A sheet of VNbS4 was studied in WC, where its net moment equals 0.24 μB per atom. intermetallic TiAgCoAl (space group P4mm) was studied in GGA-PBE, where its net moment equals 0.18 μB per atom. Li₄Co₃OF₈ (space group Cm) was studied in r²SCAN+rVV10, where its net moment equals 0.56 μB per atom. Fe2PtPd (space group Cmmm) (at 6 GPa) was studied in LDA (VWN), where its net moment equals 1.56 μB per atom. Within GGA-PBEsol, rutile VO₂ (space group P4₂/mnm) (uniaxial strain ∥ [001]: -2%) is found to have a net moment of 0.32 μB per atom. Within vdW-DF-C09, the lead iron tantalum oxide Pb₂FeTaO₆ (space group Fm3̄m) (uniaxially strained by +3% along [111], zero transverse strain) (remark: not the ground state) is found to have a net moment of 0.50 μB per atom. the ruthenium cobalt silicide RuCo₃Si₄ (space group R3) was studied in GGA-PBEsol, where its net moment equals 0.11 μB per atom. In experiments on unstrained Ni2MnGa (L21, Fm-3m), the saturation moment per atom is 1.04 μB (spontaneous magnetisation at 4.2 or 5 K). Within GGA-PBE, Ni2MnGa (space group Fm-3m) (+0.5% biaxial strain in the (001) plane) is found to have a net moment of 1.02 μB per atom.